First-principles data

When ordered Sb$_{2}$S$_{0.5}$Se$_{0.5}$Te$_{2}$ (space group Cm) is calculated with LDA, the m$_{e}$* is 0.17 m₀. We ran r2SCAN on orthorhombic potassium niobium oxide (at 5 GPa) and found that its m$_{e}$* is 0.48 m₀. When BaCaNH (space group P6$_{3}$mc) (+2.4% uniaxial strain along [0001], other dimensions held) is calculated with TASK, the m$_{e}$* is 2.88 m₀. When C$_{2}$H$_{8}$Cl$_{2}$N$_{4}$Te$_{2}$Zn (space group P$\bar{1}$) is calculated with HSE06+D3 (remark: doubtful), the m$_{e}$* is 2.38 m₀. We ran mBJ on Rb$_{2}$TeO$_{2}$F$_{4}$ (space group I4/m) and found that its m$_{e}$* is 2.36 m₀. When RbTe (space group P$\bar{6}$2m) (at 1 GPa) is calculated with GLLB-SC, the m$_{e}$* is 0.24 m₀. When C2HgN2Se2 (space group C2/m) (at 2 GPa) is calculated with TM, the m$_{e}$* is 0.75 m₀. When HgIn$_{2}$S$_{4}$ (mercury indium sulfide) (space group I$\bar{4}$) is calculated with PBEsol, the m$_{e}$* is 0.15 m₀. We ran r²SCAN+D3(BJ) on SbSe$_{2}$ (space group C2/m) (remark: doubtful) and found that its m$_{e}$* is 0.30 m₀. We ran r²SCAN+rVV10 on Al$_{3}$N$_{2}$As (space group R32) and found that its m$_{e}$* is 0.29 m₀. We ran rev-vdW-DF2 on ordered In$_{0.25}$Al$_{0.75}$S (space group P6$_{3}$mc) and found that its m$_{e}$* is 0.56 m₀. When Mn$_{3}$WO$_{6}$ (space group R$\bar{3}$) (-1% uniaxial strain along [11-20]) is calculated with PBEsol (remark: not the ground state; doubtful: the gap is so narrow that the bands may be inverted), the m$_{e}$* is 1.67 m₀.